DFT results

Formula & Space group & Theory & Result \\
\hline
WMoN2 & Pmm2 & GGA-PBEsol & lattice constant a 2.845 Å; lattice constant b 2.855 Å; lattice constant c 4.933 Å; density 12.75 g/cm³; mean distance to the nearest neighbour 2.161 Å \\
cubic Ca$_{3}$PCl$_{3}$ & - & GGA-PBE & mean electron mass 0.44 electron masses \\